Formula; Space group; Case; Theory; Remark; Result
Cu2MgSiTe4; I-42m, no. 121; Zn_Cu, at the allowed chemical potentials that minimize its formation energy; r2SCAN+rVV10 with HSE06 band edges; further charges may be stable; defect formation energy at mid-gap 0.68 eV
C14 MoBe2; P63/mmc; (10-10) surface, ending in 2 Be over 2 Be and 2 Be; r²SCAN; -; work function φ 4.70 eV
alpha-quartz SiO2; P3221, no. 154; Li_i-C_O; HSE; C_O–Li_i(+1) is lower with its parts further apart; "(0/+1) charge transition level above the VBM 3.21 eV; (0/+1) charge transition level below the CBM 4.58 eV"
4H-SiC; -; H_i-Al_Si; HSE; -; "binding energy of the complex for Al_Si[-1] + H_i[+1] → (Al_Si–H_i)[0] (energy released on pairing) 1.24 eV; binding energy of the complex for Al_Si[-1] + H_i[-1] → (Al_Si–H_i)[-2] (energy released on pairing) -0.39 eV"